DFT results

| formula | symmetry | system | theory | remark | result |
|---|---|---|---|---|---|
| α-cristobalite SiO2(101) with 4.9 single silanols per nm² | - | Si atom (in a molecule with no bond to the surface; bonded to 3 O and C) of intact adsorbed SiMe(OMe)3, coverage 0.61 per nm² | r2SCAN on r2SCAN+rVV10 geometries | - | Si Bader charge (ground state) 3.10 e; atoms-in-molecules (AIM) charge on Si with the core vacancy present and its charge counted 2.98 e; adsorbate's uptake of Bader electrons in response to core ionisation (overstates the charge transfer) 0.07 |
| 4H-SiC | P63mc, #186 | pair made of Ga incorporated on the Si sublattice and a missing C atom, 4H polytype, charge +1, on the C site with 4 Si at 1.89 Å and the Si site with 4 C at 1.89 to 1.90 Å, atom: Si with 3 C at 1.86 Å, 2.0 Å from the defect | r2SCAN | the vacancy's electrons may be shared out unevenly | net Bader charge on Si in the ground state 2.19 e; Si Bader charge variation ΔQ with respect to the perfect lattice -0.57 e |